glassy InGaZnO₄, O atom (bonded to 2 In and 1 Ga; 2.67 Å from the defect) at an O vacancy (charge +2; the missing O was bonded to 1 In and 3 Zn; nearest metals Zn at 2.2 Å, In at 2.2 Å, Zn at 2.4 Å, Zn at 2.5 Å and Zn at 3.3 Å); r²SCAN (remark: such values missed their lab check; a learned potential made the glass); oxygen-17 quadrupolar coupling C_Q: 5.66 MHz; asymmetry ηQ of the quadrupole coupling tensor: 0.10